Simulation summary

r²SCAN+SOC gives Mg5AgZn2 (I4/mcm) a near-Fermi-level density of states (DOS, window half-width ≈ 0.4 eV) of 0.284 states/eV per atom.

r²SCAN predicts that cubic SnCu4Ag (F-43m, no. 216) has a near-Fermi-level density of states (DOS, window half-width ≈ 0.4 eV) of 0.357 states/eV per atom.

LDA gives a neutral vacant Hf site (next to 4 C and 2 N) in rhombohedral Hf8C5N3 (R-3m, no. 166) (32-atom simulation cell) a near-Fermi-level density of states (DOS, window half-width ≈ 0.4 eV) of 0.176 states/eV per atom.

r²SCAN predicts that Ta10W (C2/m) has a near-Fermi-level density of states (DOS, window half-width ≈ 0.4 eV) of 1.170 states/eV per atom.

HSE06 predicts that N-site B in trigonal In2V4CN (P-3m1, no. 164) (on 1 of 4 sublattice sites) has a near-Fermi-level density of states (DOS, window half-width ≈ 0.4 eV) of 0.483 states/eV per atom.

r²SCAN gives triclinic Ag5Pd2 (P-1, no. 2) a near-Fermi-level density of states (DOS, window half-width ≈ 0.4 eV) of 0.265 states/eV per atom.

r²SCAN predicts that N-site C (site 1 of 4) in hexagonal Nb5Ta3N8 (P-6m2, no. 187) (4.17% C doping) has a near-Fermi-level density of states (DOS, window half-width ≈ 0.4 eV) of 0.210 states/eV per atom.

GGA-PBEsol gives Mn substituting for Pd (next to 8 Pd and 3 Te) in Pd8GaTe2 (P-1) (1 in 24) a near-Fermi-level density of states (DOS, window half-width ≈ 0.4 eV) of 0.426 states/eV per atom, a spin polarisation in the vicinity of the Fermi level of -3.42 %, a total spin moment per cell of 4.37 Bohr magnetons and a largest local magnetic moment (spin contribution) of 4.000 Bohr magnetons.